Compound; Space group; Functional; Remark; Formation energy per atom [eV/atom]
ZrIr2In; P4/mmm; GGA-PBEsol; -; -0.5
In3V2NiSe6; P-62m; SOGGA; -; -0.4
BaSeWO6; P3; GGA-PBEsol; -; -2.0
MoNbCN; P21/m; HSE06 hybrid DFT; -; -0.5
TaPt2Ag; I4/mmm; PET-OMat-S (machine-learned potential); -; -0.4
TiVGe; Pmm2; GGA-PBEsol; -; -0.5
HfNbMo2; P4/mmm; PET-OMAD-S (machine-learned potential); -; 0.0
YTlSnI6; P312; DFT-LDA; -; -1.3
Sn2GeSi9; P3m1; PBEsol+SOC; doubtful: it includes the strain energy of another functional's geometry; 0.1
MgCu2Se2; P-3m1; HSE06 hybrid DFT; -; -0.7
Pt5Pb3; Cmmm; PET-OMat-S (machine-learned potential); doubtful: it relaxed to a cell whose proportions differ from the given one's by over 8%; 0.0
TiCu2Ga; Fm-3m; HSE06 hybrid DFT; -; -0.3
Ba2CuZnGe2; P-6m2; GGA-PBEsol; -; -0.4
AgSn2Bi3; Cc; optB88-vdW; doubtful: it includes the strain energy of another functional's geometry; 0.2
GdY3Ir6Ga2; R3m; SevenNet-l3i5 (machine-learned potential); -; -0.8
Ca2AuO2Cl; R-3m; GGA-PBEsol; -; -2.2
Na2CdSnTe4; I-4; PET-MAD-S 1.6+D3(BJ) (machine-learned potential); doubtful: it relaxed to a cell whose proportions differ from the given one's by over 8%; -0.6
Ir4RhAl5; P4/m; r2SCAN meta-GGA; -; -1.1
Pt3InSb; P-6m2; WC; -; -0.3
CaSb2SnO6; R3; MACE-MPA-0 (machine-learned potential); -; -1.9
ordered InSbTe0.5Se2.5; Pm; BEEF-vdW; -; -0.3
BeInAlTe2Se2; C2; GGA-PBEsol; -; -0.5
ordered AlP0.4As0.4Sb0.2; Imm2; r2SCAN meta-GGA; -; -0.6
P2Se3; P-3m1; r2SCAN-L; doubtful: it includes the strain energy of another functional's geometry; 0.1